DFT results

| formula | case | method | remark | work function shift ΔΦ on coating [eV] |
|---|---|---|---|---|
| bare Rh(111) | ordered monolayer of the phosphonic acid C11H23O3P (R-PO(OH)2 → RPO3H* + ½ H2, R = undec-10-enyl), 4.6 molecules per nm², 2 per cell | optB88-vdW on rev-vdW-DF2 geometries | this kind of calculation missed its lab check; such changes were mostly too negative; noisy by about 0.05 eV | -1.50 |